Formula; Functional; Shortest bond from adsorbate C to surface Ir [Å]; Longest F-C bond length within the adsorbate [Å]
CF₃ adsorbate on Ir(211); rev-vdW-DF2; 2.05; 1.45